## Rb2KNb3O9 [P3m1]
CAM-B3LYP results
remark: doubtful: it includes the strain energy of another functional's geometry
mixing enthalpy with respect to R3m KNbO3 and R3m RbNbO3: 2.705 meV atom⁻¹